First-principles data

## intermetallic WAl$_{2}$Cu [P4/mmm, No. 123]
DFT (r2SCAN) results
volume: 14.1 Å³ per atom

## SiF$_{4}$ [I$\bar{4}$3m, No. 217], under 8 GPa
DFT-LDA results
calculated smallest direct gap: 8.814 eV